Computed values

Bi2Te3-type In2Te3 (R-3m), Re substituting for In, 1 in 14
functional: PBEsol
electronic density of states near the Fermi level (within about 0.4 eV): 0.387 states/eV per atom

YPdZnGe2 (I-4m2), Li substituting for Pd, 1 in 5
functional: BEEF-vdW
remark: doubtful: it includes the strain energy of another functional's geometry
substitution energy E_sub: 0.5 eV

Mg2 O4 Zr1 (C2/m), neutral Zr vacancy, 42-atom host supercell
functional: optB88-vdW
calculated widest gap in the density of states around EF: 3.461 eV
calculated gap between the highest occupied and lowest unoccupied levels: 0.000 eV

Sc2CoAl3 (P63/mmc), neutral Co-on-Sc antisite, 36-atom cell
functional: HSE12s
spin polarization near the Fermi level: 0.39 %
maximum site-projected spin moment: 2.047 μ_B

NaSi6 (Cmcm)
functional: HSE06
mean atomic volume: 19 Å3/atom

Sn2GeS2Se4 (C2/m), V substituting for Sn, 1 in 6
functional: r²SCAN+D3(BJ)
a: 13.70 angstrom
b lattice parameter: 3.672 angstrom
unit-cell edge length c: 8.761 angstrom
doped-site bond distance d_avg, averaged over the 6 nearest neighbours: 2.460 angstrom
change in average atomic volume: -1.823 %

CdIn2SeTe3 (P1), neutral In-on-Se antisite, 35-atom cell, from the pure elements
functional: PBEsol
E_f: 2.2 eV

Bi1 Ca2 S1 (R-3m), substitutional P impurity at the S site, site fraction 1/7
functional: PBEsol
electronic density of states near the Fermi level (within about 0.4 eV): 0.190 states/eV per atom